{"compound": "one H trapped in an O vacancy in amorphous InGaZnO4", "system": "defect of charge +1, H–In/Zn/Zn bond distances 1.87/1.88/2.23 Å, distance from H to the closest O atom 2.46 Å", "method": "DFT-r2SCAN", "remark": "a learned potential made the glass; this method's wavenumbers just missed their lab check", "highest harmonic wavenumber of H [1/cm]": 1392, "Bader charge on H [e]": -0.45}
{"compound": "interstitial hydrogen in amorphous indium gallium zinc oxide (In:Ga:Zn = 10:1:1)", "system": "defect of charge -1, H–Zn/In/In bond distances 1.82/1.97/2.11 Å, distance from H to the closest O atom 2.44 Å", "method": "DFT-r2SCAN", "remark": "a learned potential made the glass; this method's wavenumbers just missed their lab check", "highest harmonic wavenumber of H [1/cm]": 1395, "Bader charge on H [e]": -0.50}
{"compound": "single H trapped at an O vacancy in amorphous In–Zn–O with an In:Zn cation ratio of 1:3", "system": "q = +1, H bound to 3 Zn at 1.75/1.78/2.18 Å, closest H···O contact 2.90 Å", "method": "DFT-r2SCAN", "remark": "a learned potential made the glass; this method's wavenumbers just missed their lab check", "highest harmonic wavenumber of H [1/cm]": 1250, "Bader charge on H [e]": -0.47}
{"compound": "interstitial hydrogen in amorphous indium gallium zinc oxide (In:Ga:Zn = 2:1:1)", "system": "two H–In bonds (1.75 Å, 2.13 Å), first O neighbour of H at 2.60 Å, defect in the -1 charge state", "method": "DFT-r2SCAN", "remark": "a learned potential made the glass; this method's wavenumbers just missed their lab check", "highest harmonic wavenumber of H [1/cm]": 1755, "Bader charge on H [e]": -0.41}
{"compound": "interstitial H in amorphous In-Ga-Zn oxide (In:Ga:Zn = 5:1:6)", "system": "charge -1, with H bonded to Zn at 1.67 Å, In at 1.87 Å, Zn at 2.23 Å, and 2.57 Å from the nearest O", "method": "DFT-r2SCAN", "remark": "a learned potential made the glass; this method's wavenumbers just missed their lab check", "highest harmonic wavenumber of H [1/cm]": 1634, "Bader charge on H [e]": -0.45}
{"compound": "single H trapped at an O vacancy in amorphous In–Ga–O with an In:Ga cation ratio of 1:5", "system": "two H–Ga bonds (1.67 Å, 1.76 Å), first O neighbour of H at 2.59 Å, defect in the +1 charge state", "method": "DFT-r2SCAN", "remark": "a learned potential made the glass; this method's wavenumbers just missed their lab check", "highest harmonic wavenumber of H [1/cm]": 1596, "Bader charge on H [e]": -0.45}
{"compound": "O vacancy occupied by a single H atom in amorphous In-Ga-Zn-O (In:Ga:Zn = 2:1:3)", "system": "two H–Zn bonds (1.61 Å, 1.86 Å), first O neighbour of H at 2.46 Å, defect in the -1 charge state", "method": "DFT-r2SCAN", "remark": "a learned potential made the glass; this method's wavenumbers just missed their lab check", "highest harmonic wavenumber of H [1/cm]": 1626, "Bader charge on H [e]": -0.42}
{"compound": "interstitial H in amorphous In-Ga-Zn oxide (In:Ga:Zn = 5:1:3)", "system": "charge -1, with H bonded to In at 1.80 Å, In at 1.93 Å, and 2.55 Å from the nearest O", "method": "DFT-r2SCAN", "remark": "a learned potential made the glass; this method's wavenumbers just missed their lab check", "highest harmonic wavenumber of H [1/cm]": 1683, "Bader charge on H [e]": -0.44}
{"compound": "H interstitial in an amorphous In-Zn mixed oxide (In:Zn = 1:1 by moles of metal)", "system": "charge -1, H coordinated by Zn at 1.69 Å and In at 1.84 Å, nearest-neighbour O of H at 2.45 Å", "method": "DFT-r2SCAN", "remark": "a learned potential made the glass; this method's wavenumbers just missed their lab check", "highest harmonic wavenumber of H [1/cm]": 1746, "Bader charge on H [e]": -0.45}
{"compound": "interstitial H in amorphous In-W oxide (In:W = 14:1)", "system": "charge -1, with H bonded to In at 1.84 Å, In at 1.88 Å, and 2.49 Å from the nearest O", "method": "DFT-r2SCAN", "remark": "a learned potential made the glass; this method's wavenumbers just missed their lab check", "highest harmonic wavenumber of H [1/cm]": 1588, "Bader charge on H [e]": -0.42}
{"compound": "interstitial hydrogen in amorphous indium gallium zinc oxide (In:Ga:Zn = 3:2:1)", "system": "two H–In bonds (2.00 Å, 2.02 Å), first O neighbour of H at 2.69 Å, defect in the -1 charge state", "method": "DFT-r2SCAN", "remark": "a learned potential made the glass; this method's wavenumbers just missed their lab check", "highest harmonic wavenumber of H [1/cm]": 1220, "Bader charge on H [e]": -0.49}
{"compound": "O vacancy occupied by a single H atom in amorphous In-Ga-Zn-O (In:Ga:Zn = 4:1:1)", "system": "two H–In bonds (1.80 Å, 2.36 Å), first O neighbour of H at 2.52 Å, defect in the +1 charge state", "method": "DFT-r2SCAN", "remark": "a learned potential made the glass; this method's wavenumbers just missed their lab check", "highest harmonic wavenumber of H [1/cm]": 1497, "Bader charge on H [e]": -0.45}
{"compound": "an O vacancy holding one H in amorphous In-Ga oxide (In:Ga = 1:2)", "system": "charge +1, with H bonded to Ga at 1.58 Å, and 2.64 Å from the nearest O", "method": "DFT-r2SCAN", "remark": "a learned potential made the glass; this method's wavenumbers just missed their lab check", "highest harmonic wavenumber of H [1/cm]": 1806, "Bader charge on H [e]": -0.44}
{"compound": "interstitial H in amorphous In-Zn oxide (In:Zn = 5:1)", "system": "charge -1, with H bonded to In at 1.77 Å, In at 1.89 Å, and 2.64 Å from the nearest O", "method": "DFT-r2SCAN", "remark": "a learned potential made the glass; this method's wavenumbers just missed their lab check", "highest harmonic wavenumber of H [1/cm]": 1808, "Bader charge on H [e]": -0.41}
{"compound": "O vacancy occupied by a single H atom in amorphous In-Ga-Zn-O (In:Ga:Zn = 2:1:2)", "system": "two H–Zn bonds (1.67 Å, 1.71 Å), first O neighbour of H at 2.78 Å, defect in the +1 charge state", "method": "DFT-r2SCAN", "remark": "a learned potential made the glass; this method's wavenumbers just missed their lab check", "highest harmonic wavenumber of H [1/cm]": 1444, "Bader charge on H [e]": -0.44}
{"compound": "O vacancy occupied by a single H atom in amorphous In-Ga-Zn-O (In:Ga:Zn = 1:1:2)", "system": "defect of charge -1, H–Ga/Zn/Zn bond distances 1.61/1.84/2.18 Å, distance from H to the closest O atom 2.39 Å", "method": "DFT-r2SCAN", "remark": "a learned potential made the glass; this method's wavenumbers just missed their lab check", "highest harmonic wavenumber of H [1/cm]": 1719, "Bader charge on H [e]": -0.45}
{"compound": "single H trapped at an O vacancy in amorphous In–Zn–O with an In:Zn cation ratio of 2:1", "system": "net charge -1, bond lengths: H-Zn 1.70/1.74 Å, H-In 2.39 Å, closest H-O contact: 2.74 Å", "method": "DFT-r2SCAN", "remark": "a learned potential made the glass; this method's wavenumbers just missed their lab check", "highest harmonic wavenumber of H [1/cm]": 1342, "Bader charge on H [e]": -0.46}
{"compound": "H interstitial in an amorphous Ga-Zn mixed oxide (Ga:Zn = 5:1 by moles of metal)", "system": "defect charge -1, Ga–H bond of 1.55 Å, H to nearest O 2.36 Å", "method": "DFT-r2SCAN", "remark": "a learned potential made the glass; this method's wavenumbers just missed their lab check", "highest harmonic wavenumber of H [1/cm]": 1917, "Bader charge on H [e]": -0.40}
{"compound": "an O vacancy holding one H in amorphous In-Ga-Zn oxide (In:Ga:Zn = 1:1:4)", "system": "charge -1, with H bonded to Zn at 1.65 Å, Zn at 1.89 Å, and 2.49 Å from the nearest O", "method": "DFT-r2SCAN", "remark": "a learned potential made the glass; this method's wavenumbers just missed their lab check", "highest harmonic wavenumber of H [1/cm]": 1459, "Bader charge on H [e]": -0.45}
{"compound": "interstitial H in amorphous Ga-Zn oxide (Ga:Zn = 1:2)", "system": "charge -1, with H bonded to Zn at 1.69 Å, Zn at 1.72 Å, and 2.54 Å from the nearest O", "method": "DFT-r2SCAN", "remark": "a learned potential made the glass; this method's wavenumbers just missed their lab check", "highest harmonic wavenumber of H [1/cm]": 1354, "Bader charge on H [e]": -0.43}
{"compound": "O vacancy occupied by a single H atom in amorphous In-Ga-Zn-O (In:Ga:Zn = 1:3:6)", "system": "charge +1, H coordinated by Ga at 1.65 Å and Zn at 1.94 Å, nearest-neighbour O of H at 2.65 Å", "method": "DFT-r2SCAN", "remark": "a learned potential made the glass; this method's wavenumbers just missed their lab check", "highest harmonic wavenumber of H [1/cm]": 1574, "Bader charge on H [e]": -0.46}
{"compound": "interstitial H in amorphous In2O3", "system": "charge -1, with H bonded to In at 1.82 Å, In at 1.86 Å, and 2.43 Å from the nearest O", "method": "DFT-r2SCAN", "remark": "a learned potential made the glass; this method's wavenumbers just missed their lab check", "highest harmonic wavenumber of H [1/cm]": 1826, "Bader charge on H [e]": -0.43}
{"compound": "O vacancy occupied by a single H atom in amorphous In-Ga-Zn-O (In:Ga:Zn = 3:1:1)", "system": "defect charge -1, In–H bond of 1.71 Å, H to nearest O 2.35 Å", "method": "DFT-r2SCAN", "remark": "a learned potential made the glass; this method's wavenumbers just missed their lab check", "highest harmonic wavenumber of H [1/cm]": 1846, "Bader charge on H [e]": -0.40}
{"compound": "an O vacancy holding one H in amorphous In-Ga-Zn oxide (In:Ga:Zn = 1:4:1)", "system": "charge +1, with H bonded to Ga at 1.59 Å, Ga at 1.99 Å, and 2.46 Å from the nearest O", "method": "DFT-r2SCAN", "remark": "a learned potential made the glass; this method's wavenumbers just missed their lab check", "highest harmonic wavenumber of H [1/cm]": 1841, "Bader charge on H [e]": -0.47}